Computed values

| Formula | Symmetry | Case | Method | Remark | Result |
|---|---|---|---|---|---|
| TiSi<sub>2</sub>O<sub>6</sub> glass | - | one H2O molecule, at one cell's bottleneck, in a ring of 4 Ti, 6 Si and 10 O atoms, centred 2.05 Å from the nearest atom of the undisturbed glass, closest contact H to O 1.82 Å | PBE0-D3(BJ) on r²SCAN+rVV10 geometries | not checked against measurements; a learned potential made the glass; a lower path may be missing | barrier to permeation (highest point of the easiest path through the glass, relative to the free gas) 0.19 eV; barrier to diffusion (highest point of the easiest path through the glass, relative to the lowest site) 1.22 eV |
| pristine NiSi(010) in the Pnma setting with b as the smallest lattice parameter | - | N atom (bonded to 2 H and C, and to Si of the surface) of intact adsorbed tBuNH2, θ = 0.89 nm⁻² | PBEsol ΔSCF on r²SCAN+rVV10 geometries | its lab check passed, but had no case like this; the thin slab distorts; the surface is metastable, as it has a lower form | core-level N 1s binding energy (from the Fermi level, calibrated to one measured line) 400.56 eV |
| gas-phase conversion of GeH<sub>3</sub>F to GeH<sub>2</sub>F<sub>2</sub> via protonolysis by HF with release of H<sub>2</sub> | - | - | transition-state theory with Eckart tunneling on PW6B95-D3(BJ)//ωB97X-D3(BJ) | the same calculation in ωB97M-V missed its lab check on rates | log10 of the rate constant in cm³ molecule⁻¹ s⁻¹ (100 °C, high-pressure limit) -29.9; log10 of the rate constant in cm³ molecule⁻¹ s⁻¹ (200 °C, high-pressure limit) -26.3; log10 of the rate constant in cm³ molecule⁻¹ s⁻¹ (300 °C, high-pressure limit) -23.8; log10 of the rate constant in cm³ molecule⁻¹ s⁻¹ (400 °C, high-pressure limit) -22.1 |
| surface-fluorinated bixbyite In<sub>2</sub>O<sub>3</sub>(111) (3.4 F_br/nm²) | - | Cl atom (bonded to In of the surface) of reacted HCl (split into Cl (on In) and H (on O)), θ = 0.56 nm⁻² | PBEsol ΔSCF on r²SCAN+rVV10 geometries | not checked against measurements; other products may be lower | core-level Cl 2p3/2 binding-energy shift (relative to Cl bonded to H in gaseous HCl) -3.45 eV |
| silicon-rich amorphous SiN:H containing 13 at.% hydrogen (modeled as Si<sub>52</sub>N<sub>56</sub>H<sub>16</sub>) | - | reaction Si-Si + H2 → Si-H + H-Si of one molecule with one Si-Si bond, attack on one representative Si center with 1 H, 2 N and 1 Si neighbors, breaking its 2.37 Å bond to Si with 2 N and 2 Si neighbors at 105°, 115° and 124° to that bond | r²SCAN+rVV10 | barely checked against measurements; the glass is a bond-switching model; other bonds change too; probably about 0.2 eV too low, to judge by coupled cluster on molecules; the highest of 2 saddles; a higher saddle may lie on the way | transition-state energy (relative to the free gas and the empty glass) 2.25 eV; activation barrier (from the molecule's lowest state beside the bond) 0.57 eV |
| substoichiometric antipolar Pbca ZrO<sub>2</sub> missing 1.56% of its oxygen atoms, with the vacancies uncompensated | - | epitaxially constrained to the polar phase's -2% biaxially strained (001) plane, in its own most stable orientation, Zr<sub>32</sub>O<sub>63</sub> cell | r²SCAN+rVV10 | not checked against measurements | energy relative to the polar Pca21 film -42.5 meV per formula unit |
| hexagonal gallium nitride | - | substitutional B on the Ga site paired with substitutional Sc on the Ga site (B<sub>Ga</sub>–Sc<sub>Ga</sub>), charge 0, Cs symmetry, local vibrational mode: the highest of 6 | r²SCAN | - | isotope shift of the harmonic wavenumber (¹⁰B in place of ¹¹B at the defect's B) 20.4 cm-1 |
| 4H-silicon carbide | - | substitutional Be on the Si site paired with substitutional Ge on the Si site (Be<sub>Si</sub>–Ge<sub>Si</sub>), 4H polytype, charge -1, spin 1/2, on the hexagonal site of Si and the hexagonal site of Si, about C1 symmetry, nucleus: Be with 3 C at 1.83 to 1.84 Å, part of the defect, 2.23 Å from the atom with the most spin | HSE | - | isotropic ⁹Be hyperfine coupling a 3.16 MHz; axial ⁹Be hyperfine coupling b (A∥ = a + 2b) -1.46 MHz; quadrupole coupling eQVzz/h of ⁹Be 1.61 MHz; field-gradient asymmetry η 0.02; net spin on the atom (in its Voronoi cell) 0.053 electrons; net s spin on the atom (in its PAW sphere) -0.002 electrons |
| bare ZrN(100) | - | ordered monolayer of the thiol C18H38S (R-SH → RS* + ½ H2, R = octadecyl), 3.18 molecules per nm², 1 per cell | optB88-vdW on rev-vdW-DF2 geometries | not checked against measurements | reaction energy per molecule (from the uncoated surface and the gas, negative if favourable) -4.05 eV |
| interstitial H in amorphous In-Ga-Sn-Zn oxide (In:Ga:Sn:Zn = 2:1:1:2) | - | 145-atom sample no. 3, Fermi level at the conduction band minimum, against ½H2 | HISS | a learned potential made the glass; not checked against measurements | formation energy at the most stable site (charge +1) -0.69 eV; formation energy at the most stable site (charge -1, counting only the hydride at -1) 0.08 eV |
| amorphous gallium zinc oxide with an atomic Ga:Zn ratio of 1:2 | - | Ga atom (neighbours O at 1.80, 1.84 and 1.85 Å; H at 1.68 Å; nearest metal Zn at 2.93 Å; 1.68 Å from the defect) at an O vacancy holding one H (charge +1; as H on metal; the missing O was bonded to 1 Ga and 2 Zn; nearest metals Ga at 1.8 Å, Zn at 1.9 Å, Zn at 2.6 Å, Zn at 3.4 Å and Ga at 3.4 Å) | HSE06 on r²SCAN geometries | such values missed their lab check; a learned potential made the glass | quadrupole coupling C_Q of ⁷¹Ga -10.5 MHz; field-gradient asymmetry η 0.66 |
| adsorbed WF<sub>6</sub> on tetragonal WSi<sub>2</sub>(112) (Si termination, 4.8 I/nm² preadsorbed) | - | A = 1.24 nm² | r²SCAN+rVV10//rev-vdW-DF2 | the same calculation in rev-vdW-DF2 missed its lab check on clean surfaces; it binds differently on the clean surface | change in adsorption energy from the clean surface (positive if weaker) 1.16 eV |
| gaseous CoCp(chd) | - | name: (1,3-cyclohexadiene)(cyclopentadienyl)cobalt | B2GP-PLYP-D3(BJ)//ωB97X-D3(BJ) | not checked against measurements; the double hybrid and the other functionals disagree | adiabatic electron affinity -1.02 eV |
| amorphous gallium zinc oxide with an atomic Ga:Zn ratio of 5:1 | - | O atom (bonded to 3 Ga; 2.35 Å from the defect) at interstitial H (charge -1; as a hydroxyl; nearest metals Ga at 2.4 Å, Ga at 2.5 Å, Ga at 2.6 Å, Ga at 3.1 Å and Ga at 3.2 Å) | r²SCAN | such values missed their lab check; a learned potential made the glass; metals trap two of the electrons; includes a lasting rearrangement of the glass | quadrupole coupling C_Q of ¹⁷O 5.85 MHz; field-gradient asymmetry η 0.39 |
| monoclinic ZrO<sub>2</sub>, space group P21/c, doped with gallium (6.25% of cation sites) and containing 1.56% compensating oxygen vacancies | - | in-plane lattice fixed to the polar phase's (111) plane at +1% biaxial strain, most stable orientation of this phase, one Zr<sub>30</sub>Ga<sub>2</sub>O<sub>63</sub> special quasirandom structure | HSE06 on r²SCAN+rVV10 geometries | not checked against measurements | energy relative to the polar Pca21 film 37.4 meV per formula unit |
| the aqueous conversion of [Ce(H3SiO4)2(OH)(H2O)4] (distorted capped trigonal prismatic, doublet, ligand bound by 2 O, protonated at O ×6) to [Ce(H2SiO4)(H3SiO4)(H2O)6] (dodecahedral, doublet, ligand bound by 2 O, protonated at O ×5) | - | balanced by liquid water; ligand, in any protonation state: silicate | LC-ωPBE-D3(BJ)/SMD//B3LYP-D4 with no outer waters | not checked against measurements | standard Gibbs energy change at 25 °C 17.1 kJ/mol |
| interstitial O<sub>2</sub> in amorphous In-Ga-O (In:Ga = 1:5) | - | at a void-edge site hosting molecular O<sub>2</sub> (S = 1) at q = 0, neither O coordinated to a metal, E<sub>F</sub> = E<sub>C</sub>, O<sub>2</sub> gas reference | HISS | a learned potential made the glass; not checked against measurements, and a related check on crystals missed; without dispersion; one site in one model | formation energy (charge 0) 1.15 eV; formation energy (charge -1) -0.67 eV; formation energy (charge -2) -1.72 eV |
| β-Si<sub>3</sub>N<sub>4</sub>(0001) functionalized with NH<sub>2</sub> at 6.0/nm² and NH at 6.0/nm² | - | band of the rock of NH2 bonded to Hf and Si (mixed with the twist of NH2 bonded to Hf and Si; one mode per cell) at the reacting site before the step N-HfCl3* + N2H4 → N-HfCl2(NHNH2)* + HCl (earlier: HfCl4 binds at N-H and loses Cl as HCl), simulation cell of 1.5 nm² | GGA-PBEsol | not checked against measurements; less sure, as it couples to atoms that were held | infrared intensity (per cell, field normal to the surface) 12 km/mol |
| α-quartz silica | - | vacant O site paired with an interstitial H atom (Va<sub>O</sub>–H<sub>i</sub>), total spin moment of 0 μB in the +1 charge state and 1 μB in the 0 charge state | HISS | one charge is never the lowest (negative U); one vibration describes it poorly; from an extrapolated curve; such barriers missed their lab check, and real ones can be far lower | classical capture barrier from the configuration-coordinate curves (electron capture at charge +1) 0.14 eV; Marcus capture barrier (electron capture at charge +1) 0.03 eV |
| SiH2Cl2 adsorbed on bare tetragonal W2N(001), of the β-Mo2N type | - | coverage 0.68 per nm², intact | vdW-DF2 | the surface is metastable, as it has a lower form; at best metastable, as a reacted form is lower in r2SCAN+rVV10 | shortest bond from adsorbate Cl to surface W 2.78 Å |
| amorphous InGaZnO4 with 6.9 OH per nm² | - | reaction O-SiMe2(NMe2)* + H2O → O-SiMe2(OH)* + HNMe2 (co-reactant's ligand exchange; following O-H* + SiMe2(NMe2)2 → O-SiMe2(NMe2)* + HNMe2; the grafted Si is bonded to one O of the surface), 1.16 nm² cell | RPBE//r²SCAN+rVV10 | r2SCAN+rVV10 missed its lab check on barriers; a higher saddle may lie on the way; one patch of a glass that a learned potential made | activation barrier (largest rise from a minimum to a saddle) 1.11 eV; transition-state energy (relative to the separated reactants) 0.88 eV; reverse barrier (from an intermediate) 0.24 eV |
| bcc Fe | Im-3m | Pt on Fe's site | RPBE | this method missed its lab check | isotropic principal value of the elastic dipole (positive if it expands the crystal) 10.3 eV |
| amorphous In-Ga-Zn oxide (In:Ga:Zn = 3:1:2) | - | O atom (bonded to 4 In; 3.10 Å from the defect) at an O vacancy with one H 3.3 Å away (charge -1; as H on metal; the missing O was bonded to 3 In and 1 Zn; the metals nearest to the vacant site are In at 1.7 Å, In at 2.1 Å, In at 2.5 Å, In at 2.7 Å and Zn at 3.7 Å) | r²SCAN | not checked against measurements; a learned potential made the glass; it may ionize in a larger cell; metals trap two of the electrons, and in HSE06 such forms are almost never as stable as charge +1; without the cell's charged background, about 0.2 eV higher per unit of positive charge; with the core hole its sign may differ | initial-state O 1s binding-energy shift (relative to its element's mean in the defect-free film) 0.28 eV; initial-state O 1s binding-energy shift (relative to the same atom without the defect) 0.16 eV |
| diamond(100)-2×1 with two F per surface dimer, one on each atom | - | etch step (*C)2(*CF)CF + F(g) → (*C)(*CF)CF2 + *C• (F• breaking the C-C back bond), cell area 1.01 nm² | transition-state theory on HSE06-D3(BJ)//r²SCAN+rVV10 with a CCSD(T) cluster correction | this method missed its lab check on barriers; semilocal DFT tends to lower or remove radicals' barriers | log10 of the rate of crossing the barrier in s⁻¹ (from the gas at 1 Torr, per free site, 25 °C) -53.9; log10 of the rate of crossing the barrier in s⁻¹ (from the gas at 1 Torr, per free site, 250 °C) -29.3; log10 of the rate of crossing the barrier in s⁻¹ (from the gas at 1 Torr, per free site, 600 °C) -16.1 |
| ruthenium (0001) bearing a complete H adlayer in the fcc positions | - | S atom (bonded to 2 O, and to 2 Ru of the surface) of intact adsorbed SO2, θ = 0.99 nm⁻² | RPBE ΔSCF on r²SCAN+rVV10 geometries | not checked against measurements; a bond of the surface opens | core-level S 2p3/2 binding-energy shift (relative to S bonded to 2 O in gaseous SO2, after adding the adsorbate-free surface's work function) -4.71 eV |
| amorphous HfO<sub>2</sub> with a surface OH density of 6.7 nm⁻² | - | reaction O-ZrCl3* + H2O → O-ZrCl2(OH)* + HCl (co-reactant's ligand exchange; following O-H* + ZrCl4 → O-ZrCl3* + HCl; the grafted Zr is bonded to one O and one OH of the surface), simulation cell of area 1.19 nm² | transition-state theory on r²SCAN+rVV10 | this method missed its lab check on barriers; a higher saddle may lie on the way; one patch of a glass that a learned potential made; the barrier may be largely the molecule's release from another site; the products lie above the transition state; the saddle may be that of another motion | log10 of the rate of crossing the barrier in s⁻¹ (from the gas at 1 Torr, per free site, 200 °C) 3.7; log10 of the rate of crossing the barrier in s⁻¹ (from the gas at 1 Torr, per free site, 300 °C) 3.9; log10 of the rate of crossing the barrier in s⁻¹ (from the gas at 1 Torr, per free site, 400 °C) 4.0; log10 of the rate constant of crossing the barrier in s⁻¹ (from the adsorbed state, 100 °C) 1.0; log10 of the rate constant of crossing the barrier in s⁻¹ (from the adsorbed state, 200 °C) 4.1; log10 of the rate constant of crossing the barrier in s⁻¹ (from the adsorbed state, 300 °C) 6.1 |
| t-PbZr<sub>0.5</sub>Ti<sub>0.5</sub>O<sub>3</sub>(001) (space group P4mm) between Ir-terminated IrAl(001) electrodes in short circuit | - | 16 cation planes thick, ending in (Zr,Ti)O2 below and PbO above, ordered alloy, CsCl-type IrAl strained to fit the film, abrupt single-domain model, at the bottom electrode | PBEsol on r²SCAN+rVV10 geometries | the same calculation in r2SCAN+rVV10 missed its lab check; the electrode is strained by up to 5.7%; sensitive to the k-mesh; carriers spilled into the film in r2SCAN+rVV10, so barriers and fields reflect a pinned band edge, not the interface; includes any change in the interface's bonding | change in the electron barrier on polarization switching (pointing away from the electrode minus toward it) 1.28 eV |
| O-deficient orthorhombic Pca2_1 Hf<sub>0.5</sub>Zr<sub>0.5</sub>O<sub>2</sub> with uncompensated vacancies on 1.56% of the O sites | - | in-plane lattice fixed to the polar phase's (111) plane at 0% biaxial strain, most stable orientation of this phase, one Hf<sub>16</sub>Zr<sub>16</sub>O<sub>63</sub> special quasirandom structure | r²SCAN | not checked against measurements | computed band gap (counting any defect levels) 1.75 eV |
| IrO2 | P42/mnm | V migration by the interstitial mechanism | optB86b-vdW on r²SCAN geometries | not checked against measurements | migration barrier (along [001]) 0.18 eV; migration barrier (in all three dimensions) 1.48 eV; solution energy at the highest saddle (against bulk V) 0.10 eV |
| Ru2Al3 | I4/mmm | randomly placed F atoms on Ru sites, 6.0 per 100 lattice sites, or 15% of the Ru sites | GGA-PBEsol | many defects may have changed form on relaxing; not fully relaxed | density 6.25 g/cm³; volume change from the perfect crystal with as many sites (uncertain by 0.5 points or more) 1.9 % |
| α-aluminum oxide | - | substitutional Ga on the Al site paired with substitutional N on the O site (Ga<sub>Al</sub>–N<sub>O</sub>), charge 0, spin 1/2, about C1 symmetry, nucleus: O with 4 Al at 1.87 to 2.02 Å, 2.66 Å from the atom with the most spin | PBEsol on HSE06 geometries | - | isotropic ¹⁷O hyperfine coupling a -11.5 MHz; axial ¹⁷O hyperfine coupling b (A∥ = a + 2b) -9.44 MHz; quadrupole coupling eQVzz/h of ¹⁷O 2.27 MHz; net spin on the atom (in its Voronoi cell) 0.057 electrons |
| ordered Ga<sub>0.75</sub>Al<sub>0.25</sub>P | P-43m | substitutional Hf on the Al site (Hf<sub>Al</sub>), alloy with ordered site occupancies | HSE | - | distance from the Hf atom to its nearest neighbour, P (charge +1) 2.50 Å; displacement of the Hf atom from the lattice site (charge +1) 0.02 Å; distance from the Hf atom to its nearest neighbour, P (charge 0) 2.51 Å; displacement of the Hf atom from the lattice site (charge 0) 0.00 Å; distance from the Hf atom to its nearest neighbour, P (charge -1) 2.50 Å; displacement of the Hf atom from the lattice site (charge -1) 0.02 Å |